{"formula": "ZrSn3AsTe7", "sg": "Cm", "case": "far pair", "xc": "PBEsol", "remark": "doubtful", "energy change ΔE on forming the pair from isolated defects [eV]": -0.007}
{"formula": "rhombohedral In₂Sc₂Cd₂O₇N", "sg": "R3m, rhombohedral", "case": "far pair", "xc": "MACE-MPA-0+D3(BJ) (machine-learned potential)", "energy change ΔE on forming the pair from isolated defects [eV]": 0.190}
{"formula": "monoclinic Tl₆SeI₅", "sg": "Cm, monoclinic", "case": "close pair", "xc": "rVV10", "remark": "doubtful", "energy change ΔE on forming the pair from isolated defects [eV]": -0.837}
{"formula": "Nb8As5P2Se", "sg": "P1", "case": "far pair", "xc": "PBE", "energy change ΔE on forming the pair from isolated defects [eV]": 0.043}
{"formula": "orthorhombic MgAl₇P₈", "sg": "Fmm2, orthorhombic", "case": "close pair", "xc": "PBE+D3(BJ)", "remark": "doubtful: it includes the strain energy of another functional's geometry", "energy change ΔE on forming the pair from isolated defects [eV]": 0.035}
{"formula": "ZnAg5Sb2", "sg": "Cm", "case": "middle pair", "xc": "PBEsol", "remark": "doubtful", "energy change ΔE on forming the pair from isolated defects [eV]": -0.029}
{"formula": "triclinic Si₄O₇N", "sg": "P1, triclinic", "case": "middle pair", "xc": "r²SCAN", "remark": "doubtful: it includes the strain energy of another functional's geometry", "energy change ΔE on forming the pair from isolated defects [eV]": -0.026}